Simulation summary

Task: estimate the PET-MAD-S 1.6 (machine-learned potential) result for B2AsSb [P-4m2] ((001) in-plane biaxial strain of +1.2%).
Answer: energy difference ΔE with respect to the unstrained lattice 3.319 meV per atom and average in-plane stress (tensile positive) 2.751 GPa

Task: estimate the GGA-PBEsol result for cubic strontium chloride (+3% equibiaxial strain in (001), other strain components zero).
Answer: energy difference ΔE with respect to the unstrained lattice 10.61 meV per atom and average in-plane stress (tensile positive) 2.486 GPa